- gaseous bis(acetylacetonato)nickel (Ni(acac)2), Ni atom (bonded to 4 O), molecule in isolation: HSE06 ΔSCF on r²SCAN+rVV10 geometries (remark: its lab check passed, but lacked some of these elements; functionals disagree widely; less sure for a transition metal in a compound) core-level Ni 2p3/2 binding-energy shift (relative to Ni bonded to 4 C in gaseous Ni(CO)4) -0.74 eV
- the reaction CH3C(CH)CH2* → CH3CCH* + CH2* on Cu(111): RPBE//rev-vdW-DF2 (remark: not checked against measurements) reaction energy (each species adsorbed separately) 1.09 eV
- amorphous SiO2 with 4.1 OH per nm², reaction O-H* + O-TaCl4* → (O)2TaCl3* + HCl (later ligand exchange; following O-H* + TaCl5 → O-TaCl4* + HCl; the grafted Ta is bonded to one O and one OH of the surface), 1.45 nm² cell: transition-state theory on r²SCAN+rVV10 (remark: this method missed its lab check on barriers; a higher saddle may lie on the way; one patch of a glass that a learned potential made; the products lie above the transition state; the saddle may be that of another motion) log10 of the rate constant of crossing the barrier in s⁻¹ (100 °C) 7.4, log10 of the rate constant of crossing the barrier in s⁻¹ (200 °C) 8.5, log10 of the rate constant of crossing the barrier in s⁻¹ (300 °C) 9.2, log10 of the rate constant of crossing the barrier in s⁻¹ (400 °C) 9.8
- the gas-phase reaction SiHBr3 → SiHBr2 + Br: CCSD(T)//PBE0-D3(BJ) bond dissociation enthalpy at 298 K 377.4 kJ/mol